DFT results

N₂O on EtCp-precovered Ir(111) (1.9 EtCp/nm²), 1.61 nm² cell by r²SCAN+rVV10//rev-vdW-DF2 (remark: the same calculation in rev-vdW-DF2 missed its lab check on clean surfaces) -> adsorption energy E_ads (negative = bound) -1.05 eV
CH3CH2I adsorbed on Mo(110) precovered with 1.8 CH2CHCHCH2 per nm², 1.12 nm² cell by optB88-vdW//rev-vdW-DF2 (remark: the same calculation in rev-vdW-DF2 missed its lab check on clean surfaces; the layer has a lower arrangement that the search missed) -> adsorption energy E_ads (negative = bound) -1.25 eV, weakening of adsorption relative to the clean surface (positive if weaker) 0.15 eV
SiMe3Cl adsorbed on Pt(111), with a quarter layer of O in fcc hollows (2×2), coverage 0.94 per nm², intact by rev-vdW-DF2 (remark: not checked against measurements; at best metastable, as a reacted form is lower in r2SCAN+rVV10) -> adsorption energy (negative if bound) -0.62 eV
CO(ads) on NbSi₂(101̄2) with Si termination and a precoverage of 13.7 Si/nm², 1.53 nm² cell by rev-vdW-DF2 (remark: this method missed its lab check on clean surfaces; the surface itself rearranges; the layer has a lower arrangement that the search missed) -> adsorption energy E_ads (negative = bound) -1.16 eV, weakening of adsorption relative to the clean surface (positive if weaker) 0.26 eV
CO₂ on Rh(211) with 9.4 preadsorbed CO per nm², 1.07 nm² cell by optB88-vdW//rev-vdW-DF2 (remark: the same calculation in rev-vdW-DF2 missed its lab check on clean surfaces) -> adsorption energy E_ads (negative = bound) -0.23 eV
SiCl₄ on Si-terminated tetragonal WSi₂(112) in the presence of preadsorbed chlorine (8.0 × 10¹⁴ atoms/cm²), 1.24 nm² cell by rev-vdW-DF2 (remark: this method missed its lab check on clean surfaces; the surface itself rearranges; the layer has a lower arrangement that the search missed; may include a further rebuilding of the surface) -> adsorption energy E_ads (negative = bound) -0.34 eV, weakening of adsorption relative to the clean surface (positive if weaker) 0.07 eV
SiMe3(NHSiMe3) adsorbed on fluorinated rutile SnO2(110), with 4.7 terminal F and 4.7 bridging F per nm², coverage 0.78 per nm², intact by rev-vdW-DF2//r²SCAN+rVV10 (remark: not checked against measurements; the gap nearly closes, so it's sensitive to the cell and method; depends on the slab's thickness) -> adsorption energy (negative if bound) -1.17 eV
atomic I adsorbed on Ru/Si-terminated CsCl-type RuSi(110) precovered with 14.4 Si per nm², 0.97 nm² cell by rev-vdW-DF2 (remark: this method missed its lab check on clean surfaces; the surface itself rearranges) -> adsorption energy E_ads (negative = bound) -2.41 eV, weakening of adsorption relative to the clean surface (positive if weaker) 0.32 eV
SiH2(NEt2)2 adsorbed on Si(111), with one Cl on each top Si atom, coverage 0.65 per nm², intact by HSE06-D3//r²SCAN+rVV10 (remark: not checked against measurements; the gap nearly closes, so it's sensitive to the cell and method) -> adsorption energy (negative if bound) -0.60 eV
N2 adsorbed on Al/Co-terminated CoAl(110) precovered with 5.5 Al(CH3) per nm², 0.91 nm² cell by optB88-vdW//rev-vdW-DF2 (remark: the same calculation in rev-vdW-DF2 missed its lab check on clean surfaces) -> adsorption energy E_ads (negative = bound) -0.93 eV, weakening of adsorption relative to the clean surface (positive if weaker) -0.02 eV
CH₃CH₂I on Ru(0001) with 4.9 preadsorbed C₂H₅ per nm², 1.02 nm² cell by RPBE//rev-vdW-DF2 (remark: the same calculation in rev-vdW-DF2 missed its lab check on clean surfaces; the layer has a lower arrangement that the search missed; the search may have missed a lower arrangement of the layer) -> adsorption energy E_ads (negative = bound) 0.45 eV, weakening of adsorption relative to the clean surface (positive if weaker) 0.89 eV
CoCp(CO)2 adsorbed on fluorinated monoclinic ZrO2(-111), with 18.0 F per nm², coverage 0.75 per nm², intact by RPBE-D3//r²SCAN+rVV10 (remark: not checked against measurements; the surface is metastable, as it has a lower form; a bond of the surface opens) -> adsorption energy (negative if bound) -0.53 eV
Ru(acac)3 adsorbed on Al-terminated RuAl(100) precovered with 14.9 Al per nm², 1.61 nm² cell, acac: acetylacetonate by optB88-vdW//rev-vdW-DF2 (remark: the same calculation in rev-vdW-DF2 missed its lab check on clean surfaces; the layer is metastable) -> adsorption energy E_ads (negative = bound) -4.26 eV
O₃ adsorbate on Si–H-functionalized α-cristobalite SiO₂(101) (Si–H: 4.9 nm⁻²), coverage 0.61 per nm², intact by rev-vdW-DF2//r²SCAN+rVV10 (remark: not checked against measurements; at best metastable, as a reacted form is lower in r2SCAN+rVV10) -> adsorption energy (negative if bound) -0.17 eV
Si(OEt)4 adsorbed on bare β-Si3N4(0001), coverage 0.67 per nm², intact by rev-vdW-DF2//r²SCAN+rVV10 (remark: not checked against measurements; partly dissociated, with a bond stretched by over 18%; the surface is metastable, as it has a lower form) -> adsorption energy (negative if bound) -4.89 eV
RuCp2 adsorbed on bare tetragonal SrTiO3(001), TiO2-ended, coverage 0.83 per nm², intact by HSE06-D3//r²SCAN+rVV10 (remark: not checked against measurements; the real surface's reconstruction is left out) -> adsorption energy (negative if bound) -1.17 eV